Calculated properties

An O atom (bonded to 1 In and 2 Ga at 1.81 to 2.38 Å) in amorphous InGaO_x (In/Ga = 1/5) (pristine structure from quench run 3) was studied in LAK on r²SCAN geometries (remark: such values missed their lab check; a learned potential made the glass), where its C_Q (e²qQ/h) of ¹⁷O equals 4.88 MHz.

Within rev-vdW-DF2, CH3CH2I* → CH3CHI* + H* on Ir(111) already carrying 2.9 × 10¹⁴ CH2CHCH2/cm² (lateral cell area: 1.03 nm²) (remark: the layer rearranges into a higher form than its reference, and a lower one may exist) is found to have a C-H bond length in the transition state (breaking bond) of 1.30 Å, a ν_imag of the transition state (magnitude, slab frozen) of 344 1/cm, a q_Bader(ads) at the TS of 0.19 e and a ZPE(TS) − ZPE(reactant state) of -0.11 eV.

The band of the wag of CH2 bonded to two C (mixed with the C-C stretch of CH2 bonded to two C; C-C stretch of CH bonded to two C and Ru; the lower in wavenumber of 2 such; one mode per cell) at the reacting site after the step Ru(chd)(CO)3 → Ru(chd)(CO)2* + CO (chd = 1,3-cyclohexadiene) on (0001) surface of β-Si3N4 bearing 6.0 NH2 and 6.0 NH per square nanometer (A_cell = 1.5 nm²) was studied in DFT-PBEsol (remark: such values missed their lab check in r2SCAN+rVV10; the product may have lower forms), where its harmonic vibrational frequency equals 1245 1/cm.

One Ar atom in MgAl2O4 in the amorphous state (guest in the most stable position of one cell, its centre 2.45 Å from the nearest atom of the empty glass, nearest guest–host pair Ar–Al at 2.56 Å) was studied in r²SCAN+rVV10 (remark: not checked against measurements; a learned potential made the glass), where its binding energy of the dissolved species in the host (free gas as zero, negative if bound) equals 1.79 eV and its ZPE term in the dissolution energy equals 0.04 eV.

Within rev-vdW-DF2//r²SCAN+rVV10, the etch step *W + *OH + HBr(g) → *W-Br + H2O(g) (HBr turning OH into H2O; once the site has reacted with 1 HBr) on pristine monoclinic WO3(001) (A = 1.08 nm² per surface cell) (remark: not checked against measurements; other bonds change too) is found to have a minimum ΔE_rxn over the sites sampled (separated reactants → separated products) of 0.23 eV.

the SiF3-N(SiH3)2 cluster (model of Si3N4) at the intermediate of aqueous Si-N bond cleavage by the OH⁻ anion (1 further explicit water, etchant at 1 mol/L, associative path; at this point: adduct) was studied in B3LYP-D4/C-PCM, where its length of the Si–N bond to the leaving group equals 1.748 Å, its new-bond length d(Si–O) equals 1.681 Å and its angle between the newly bound group and the leaving group at the reaction center equals 123 degrees.

Within G0W0@ωB97X-D3(BJ)//ωB97X-D3(BJ), gaseous Ga(NH2)2 (name: diamidogallium) (remark: not checked against measurements) is found to have an IE of occupied level 1, numbered from the top with degenerate levels merged of 7.9 eV, an IE of occupied level 2, numbered from the top with degenerate levels merged of 9.5 eV, an IE of occupied level 3, numbered from the top with degenerate levels merged of 9.8 eV, an IE of occupied level 4, numbered from the top with degenerate levels merged of 10.0 eV, an IE of occupied level 5, numbered from the top with degenerate levels merged of 10.2 eV and an IE of occupied level 6, numbered from the top with degenerate levels merged of 12.5 eV.

Within HSE06 on r²SCAN geometries, an O atom (bonded to 3 Ga; 3.20 Å from the defect) at an O vacancy (charge +2; the missing O was bonded to 3 Ga; nearest metals Ga at 1.6 Å, Ga at 2.2 Å, Ga at 2.6 Å, Ga at 3.3 Å and Ga at 3.4 Å) in amorphous GaZnO_x (Ga/Zn = 5/1) (remark: such values missed their lab check; a learned potential made the glass; includes a lasting rearrangement of the glass) is found to have a C_Q (e²qQ/h) of ¹⁷O of 4.64 MHz.

Within r²SCAN ΔSCF on r²SCAN+rVV10 geometries, a Cl atom (in Cl3Si; bonded to Si; Cl-Si 2.05 Å) of the adsorbed product of the step Si2Cl6 → SiCl3* + SiCl3* (SiCl3 = trichlorosilyl) on (2×2)-O_hcp/Ru(0001) at θ_O = 0.25 (surface concentration Γ = 0.99 nm⁻²) (remark: its lab check passed, but had no case like this; the product may have lower forms) is found to have an EB(Cl 2p3/2) (EF = 0, calibrated to one experimental line) of 199.37 eV.

N replacing O complexed with Zn replacing Ga in β-gallium oxide (#12) (q = 0, sites: O (3 Ga at 1.84–1.94 Å) and Ga (4 O at 1.84–1.87 Å)) was studied in DFT-r2SCAN, where its net Bader charge of one oxygen atom located 2.9 Å from the centre of the defect equals -1.30 e, its net Bader charge of one gallium atom located 3.1 Å from the centre of the defect equals 1.89 e, its net Bader charge of one oxygen atom located 3.1 Å from the centre of the defect equals -1.30 e, its mean Bader charge on 2 O atoms at 3.7 Å from the defect centre equals -1.30 e, its net Bader charge of one gallium atom located 3.8 Å from the centre of the defect equals 1.89 e and its net Bader charge of one oxygen atom located 3.8 Å from the centre of the defect equals -1.30 e.

Within DFT-r2SCAN, an O atom (bonded to 4 In; 3.37 Å from the defect) at interstitial H (charge -1; as a hydroxyl; nearest metals In at 2.6 Å, In at 2.7 Å, In at 2.8 Å, In at 3.5 Å and In at 3.6 Å) in amorphous In2O3 (remark: such values missed their lab check; a learned potential made the glass; the structure isn't a minimum in HSE06; it may ionize in a larger cell; metals trap two of the electrons, and in HSE06 such forms are almost never as stable as charge +1; includes a lasting rearrangement of the glass) is found to have a C_Q (e²qQ/h) of ¹⁷O of 3.37 MHz and an asymmetry ηQ of the quadrupole coupling tensor of 0.47.

scandium-doped HfO2, antipolar orthorhombic phase (Pbca), 6.25% of cation sites doped, 1.56% of oxygen sites vacant as compensation (in-plane cell vectors of the polar phase's (111) plane scaled by +1% biaxial strain, own orientation of lowest energy, one special quasi-random Hf30Sc2O63 cell) was studied in HSE06 on r²SCAN+rVV10 geometries (remark: not checked against measurements), where its theoretical energy band gap (counting any defect levels) equals 5.09 eV.

Zn on La's site in hexagonal La2O3 (P-3m1) (charge +2, spin 3/2, about C3v symmetry, nucleus: O with 5 La at 2.69 to 2.77 Å and 3 O at 2.95 to 3.08 Å, with the most spin, mean of 3 alike) was studied in PBEsol on HSE06 geometries (remark: a lower, rearranged state exists; the ground state is unsure), where its a_iso(¹⁷O) equals -6.59 MHz, its electron–nuclear dipolar coupling constant T for ¹⁷O (A∥ = A_iso + 2T) equals -26.6 MHz, its ¹⁷O CQ equals -9.50 MHz and its integrated spin magnetization in the atom's Voronoi volume equals 0.582 electrons.

Within DFT-HSE06, polar orthorhombic (Pca21) HfO2 with Ca on 3.12% of the cation sites and Ta on 6.25% of the cation sites (stress-free, one quasi-random Hf29Ta2CaO64 cell, single domain, axis 1 the long one and 3 along the polarization as counted from fluorite) (remark: not checked against measurements) is found to have an e33 of -1.27 C/m2, an e31 of -1.98 C/m2, an e32 of -1.42 C/m2, an e15 of -0.30 C/m2 and an e24 of 0.57 C/m2.

The reaction B-C + CH3OH → B-OCH3 + H-C of one molecule with one B-C bond in amorphous SiBCN with 8% H (modelled as Si28B24N54C8H10) (at one 1.55 Å bond picked as typical, with the attacked B bonded to 2 N and 1 C, and the leaving C to 2 B and 2 Si at angles of 99°, 111° and 118° to the bond) was studied in transition-state theory on r²SCAN+rVV10 (remark: not checked against measurements; the glass is a bond-switching model; this glass's gap and easiest reactions may be those of defects; may be several orders of magnitude too high; no tunnelling or back reaction), where its lg k at 25 °C (rate constant k in s⁻¹, reactant molecule already beside the bond) equals -27.6 and its log₁₀ of the pseudo-first-order rate constant per bond in s⁻¹, in equilibrium with gas at 1 bar and 25 °C equals -27.6.

Within DFT-r2SCAN, C replacing N complexed with Ti replacing Al in aluminum nitride (AlN) (Cs geometry, charge q = -1) is found to have an average C–Al bond length over 3 bonds to the defect C of 1.904 Å and a net spin magnetic moment of 1 μ_B.

Within HSE06-D3(BJ)//r²SCAN+rVV10, the reaction Sn(NH2)* + F* + NH3(g) → Sn(NH2)2* + HF(g) at a top Sn atom (originally bonded to 6 F) on SnF4(001) (A = 1.65 nm² per surface cell) (remark: not checked against measurements) is found to have a ΔE_uptake of the ligand of -0.09 eV.

Within DD-PBE0 on HSE06 geometries, Ca on Ga's site next to Fe on Ga's site in wurtzite GaN (P63mc) (charge -1, spin 5/2, about Cs symmetry, nucleus: N with 1 Fe at 1.89 Å, 2 Ga at 1.89 to 1.90 Å and 1 Ca at 2.23 Å, 1.89 Å from the atom with the most spin) is found to have an isotropic ¹⁴N hfcc of 6.06 MHz, a ¹⁴N anisotropic hyperfine constant b (A∥ = a + 2b) of -0.93 MHz, a quadrupolar coupling constant CQ for nitrogen-14 of -1.86 MHz and an integrated spin magnetization in the atom's Voronoi volume of 0.258 electrons.

A Ga atom (neighbours O at 1.83, 1.87, 2.00 and 2.11 Å; H at 1.71 Å; nearest metal In at 2.87 Å; 1.71 Å from the defect) at an O vacancy holding one H (charge +1; as H on metal; the missing O was bonded to 3 In and 1 Ga; nearest metals Ga at 1.9 Å, In at 2.2 Å, In at 2.3 Å, In at 2.7 Å and Zn at 3.0 Å) in amorphous indium gallium zinc oxide with an atomic ratio of In:Ga:Zn = 3:1:2 was studied in LAK ΔSCF on r²SCAN geometries (remark: not checked against measurements; a learned potential made the glass; without the cell's charged background, about 0.2 eV higher per unit of positive charge), where its Ga 2p chemical shift in binding energy, referenced to the average of all Ga sites in the defect-free film equals 0.03 eV.

Vacancy-mediated migration of Ca in tetragonal Ti2CN (#141) (ordered compound, not a random alloy, X_Ti–V_Ti pair (X = migrating atom)) was studied in RPBE on r²SCAN geometries (remark: the same calculation in r2SCAN missed its lab check), where its Ea for diffusion at constant cv equals 4.07 eV.

AlAs (F-43m) (in biaxial tension in (110), equal strains in the plane, free along its normal) was studied in DFT-PBEsol, where its mean in-plane Cauchy stress at a biaxial strain of 12% equals 12.2 GPa, its mean in-plane Cauchy stress at a biaxial strain of 14% equals 13.0 GPa, its mean in-plane Cauchy stress at a biaxial strain of 16% equals 13.4 GPa, its mean in-plane Cauchy stress at a biaxial strain of 18% equals 13.5 GPa, its mean in-plane Cauchy stress at a biaxial strain of 20% equals 13.4 GPa and its mean in-plane Cauchy stress at a biaxial strain of 22% equals 13.0 GPa.

An ordered monolayer of the phosphonic acid C18H39O3P (R-PO(OH)2 → RPO3H* + H*, R = octadecyl, H* on a surface anion) on clean RuO2(110) was studied in BEEF-vdW on rev-vdW-DF2 geometries (remark: not checked against measurements; r2SCAN+rVV10's magnetism here may be an artefact; a small difference, which magnifies errors; at one density or more, a proton has passed between the heads, so the equation gives their average form; at one density or more, without spin, though the layer may be magnetic), where its differential reaction energy per molecule from 2.55 to 3.40 molecules/nm² (negative = favorable) equals -1.6 eV.

The reaction As-Se + HCl → As-Cl + H-Se of one molecule with one As-Se bond in As2Se3 in the amorphous state (3-bond average, typical sites) was studied in r²SCAN+rVV10 (remark: this method missed its lab check on reaction energies; a learned potential made the glass; many such bonds gave no path; at some sites it includes a lasting rearrangement of the glass), where its reaction energy ΔE referenced to the isolated molecule and the bare glass, negative if favorable equals 0.33 eV.

Within r²SCAN+rVV10//rev-vdW-DF2, an adlayer of atomic I on Al/Cu-terminated θ-CuAl2(101) (1.41 nm² cell) (remark: not checked against measurements) is found to have a mean formation energy per adsorbate at 0.7 per nm², against I2(g) of -1.97 eV, a mean formation energy per adsorbate at 2.1 per nm², against I2(g) of -2.02 eV, a mean formation energy per adsorbate at 3.6 per nm², against I2(g) of -2.01 eV, a mean formation energy per adsorbate at 4.3 per nm², against I2(g) of -2.01 eV, a mean formation energy per adsorbate at 5.0 per nm², against I2(g) of -1.88 eV and a mean formation energy per adsorbate at 6.4 per nm², against I2(g) of -1.76 eV.